[PBE] O4 Si1 Ti1 [Cmmm], +1% biaxial strain in the (010) plane: lowest zone-centre optic mode frequency (negative when imaginary) = -116.2 cm-1
[PET-OMAD-S (machine-learned potential)] niobium phosphide (NbP) [P6̄m2], +1% biaxial strain in the (0001) plane: lowest zone-centre optic mode frequency (negative when imaginary) = 355.3 cm-1
[PBEsol] barium strontium titanium oxide (BaSrTi₂O₆) [Pmm2]: lowest zone-centre optic mode frequency (negative when imaginary) = 29.35 cm-1, orientationally averaged electronic relative permittivity ε_r,∞ = 6.160, long-wavelength refractive index n_∞ averaged over polarisation directions = 2.482 [lab value: Ba0.5Sr0.5TiO3 (alloy, Pm-3m): electronic permittivity 5.37 (298 K, square of refractive index, film deposited at 0% OMR, refractive index squared); Ba0.5Sr0.5TiO3 (alloy, cubic perovskite, Pm-3m): refractive index 2.19 (at 850 nm, 298 K, average over 800-900 nm, polycrystalline PLD film on quartz, transmittance)]
[PET-MAD-S 1.6 (machine-learned potential)] cesium potassium calcium antimonide (CsKCa₂Sb₂) [Pmmm]: lowest zone-centre optic mode frequency (negative when imaginary) = 22.82 cm-1
[PBEsol] Al3 As1 P2 [P3m1], -0.5% uniaxial strain along [0001]: lowest zone-centre optic mode frequency (negative when imaginary) = 73.78 cm-1, orientationally averaged electronic relative permittivity ε_r,∞ = 8.701
[r2SCAN] intermetallic MoAl₂ [P4/mmm], +0.75% biaxial strain in the (001) plane: lowest zone-centre optic mode frequency (negative when imaginary) = 162.0 cm-1
[PET-OMat-S (machine-learned potential)] Cd1 O2 Se1 Zr1 [P4/mmm]: lowest zone-centre optic mode frequency (negative when imaginary) = -242.9 cm-1
[PET-OMAD-S (machine-learned potential)] tantalum niobium carbide (TaNbC) [P3m1]: lowest zone-centre optic mode frequency (negative when imaginary) = 138.8 cm-1
[PET-OMat-S (machine-learned potential)] TaCo2Ag [Fm-3m]: lowest zone-centre optic mode frequency (negative when imaginary) = 150.4 cm-1
[MACE-MPA-0 (machine-learned potential)] molybdenum indium selenide (Mo₄InSe₈) [F4̄3m]: lowest zone-centre optic mode frequency (negative when imaginary) = 58.74 cm-1
[PBEsol] sodium magnesium zinc arsenide (Na₂MgZnAs₂) [P4̄m2], +1% biaxial strain in the (001) plane: lowest zone-centre optic mode frequency (negative when imaginary) = 96.78 cm-1
[PET-OMAD-S (machine-learned potential)] cubic PbF₂: lowest zone-centre optic mode frequency (negative when imaginary) = 105.0 cm-1
[PET-OMAD-S (machine-learned potential)] O4 P1 Ta1 [Cmmm], +2% uniaxial strain along [010]: lowest zone-centre optic mode frequency (negative when imaginary) = 147.6 cm-1
[SevenNet-0 (machine-learned potential)] iridium platinum silicide (IrPtSi₂) [Pmn2₁]: lowest zone-centre optic mode frequency (negative when imaginary) = 34.34 cm-1
[PET-OMat-S (machine-learned potential)] intermetallic Nb₂MoWFe₈ [P3m1]: lowest zone-centre optic mode frequency (negative when imaginary) = 83.24 cm-1
[LDA] ordered Ge₀.₅Sn₀.₅O₂ [Cmmm], -1.5% uniaxial strain along [010]: lowest zone-centre optic mode frequency (negative when imaginary) = 116.8 cm-1
[PET-OMAD-S (machine-learned potential)] B4 In2 N1 Sb5 [P3m1]: lowest zone-centre optic mode frequency (negative when imaginary) = -265.6 cm-1
[LDA] ordered In₀.₅Ga₀.₅Sb [P3m1]: lowest zone-centre optic mode frequency (negative when imaginary) = 31.13 cm-1
[PBEsol] indium sulfide (InS) [I4/mcm]: lowest zone-centre optic mode frequency (negative when imaginary) = -44.30 cm-1
[SevenNet-0 (machine-learned potential)] wurtzite InSb [P6₃mc]: lowest zone-centre optic mode frequency (negative when imaginary) = 37.41 cm-1
[PBE] lead titanium tin oxide (Pb₂TiSnO₆) [P4/mmm]: lowest zone-centre optic mode frequency (negative when imaginary) = -231.7 cm-1
[EAM (force field)] hcp Mg, -0.8% biaxial strain in the (11-20) plane: lowest zone-centre optic mode frequency (negative when imaginary) = 126.8 cm-1
[SevenNet-l3i5+D3(BJ) (machine-learned potential)] zinc thallium aluminum oxide (ZnTlAlO₄) [R3m]: lowest zone-centre optic mode frequency (negative when imaginary) = 75.87 cm-1
[vdW-DF2] intermetallic PdCd₃ [Pm3̄m]: lowest zone-centre optic mode frequency (negative when imaginary) = 71.43 cm-1
[PBEsol] tin telluride (SnTe₂), two-dimensional structure: lowest zone-centre optic mode frequency (negative when imaginary) = 73.44 cm-1
[PET-MAD-S 1.6 (machine-learned potential)] B1 N6 Sc4 Y1 [P3m1]: lowest zone-centre optic mode frequency (negative when imaginary) = -352.8 cm-1
[PET-OMAD-S (machine-learned potential)] calcium bismuth arsenide (Ca₄BiAs) [I4mm], at 1.5 GPa: lowest zone-centre optic mode frequency (negative when imaginary) = 71.34 cm-1
[PBEsol] indium telluride (InTe), two-dimensional structure, on the lattice of InSe: lowest zone-centre optic mode frequency (negative when imaginary) = 29.18 cm-1
[PBEsol] zirconium ruthenium nitride (ZrRuN₂) [R3̄m], +3.6% shear strain between [0001] and [1-100]: lowest zone-centre optic mode frequency (negative when imaginary) = 119.2 cm-1
[PET-OMAD-S (machine-learned potential)] lutetium magnesium aluminum carbide (LuMgAlC₂) [P4̄m2]: lowest zone-centre optic mode frequency (negative when imaginary) = 133.7 cm-1
[MACE-MPA-0 (machine-learned potential)] WZ GaAs, -1.5% biaxial strain in the (0001) plane: lowest zone-centre optic mode frequency (negative when imaginary) = 66.65 cm-1
[optB88-vdW] lead selenide (PbSe), two-dimensional structure, +4.8% biaxial strain in its plane: lowest zone-centre optic mode frequency (negative when imaginary) = -57.85 cm-1